{"formula": "Ni3V4", "sg": "P6/mmm, #191", "xc": "HSE", "calculated band gap Eg [eV]": 0.00}
{"formula": "O4SrTe", "sg": "Pbcn, #60", "xc": "GGA-PBEsol", "calculated band gap Eg [eV]": 2.46}
{"formula": "PtRh", "sg": "P4/nmm, #129", "case": "(100)-oriented surface, 10.9 Å thick film", "xc": "GGA-PBEsol", "calculated band gap Eg [eV]": 0.00}
{"formula": "ScZn5Zr2", "sg": "I4/mmm, #139", "case": "(100)-oriented surface, 6.6 Å thick film", "xc": "HSE", "calculated band gap Eg [eV]": 0.00}